Compound, Symmetry, Method, Result
MgPtSn, F-43m, PET-MAD-S 1.6 (machine-learned potential), cell volume per atom 21.0 A^3/atom
Y6Sb3TeSe2, C2/m, r2SCAN, theoretical density 5.880 g/cm^3; mean nearest-neighbour (NN) spacing 2.980 angstrom; a-axis lattice constant 13.55 angstrom; length of lattice vector b 6.066 angstrom; cell length c 8.574 angstrom; lattice parameter β (conventional cell) 108.3 °